DFT results

C<sub>2</sub>HCl<sub>5</sub> (Pnma) (pressurized to 2 GPa) was studied in rVV10, where its V/N equals 18.5 Å³ per atom.
Hg<sub>2</sub>S<sub>6</sub>SnZn<sub>3</sub> (P1) (uniaxial strain ε = -1.2% along [100]) was studied in PBEsol, where its V/N equals 22.9 Å³ per atom.
Co<sub>2</sub>NbRu<sub>2</sub>Zr (Imm2) was studied in PET-OMat-S (machine-learned potential), where its V/N equals 14.7 Å³ per atom.
AlInPd<sub>2</sub>Ta<sub>2</sub> (P-4m2) was studied in MS1, where its V/N equals 18.7 Å³ per atom.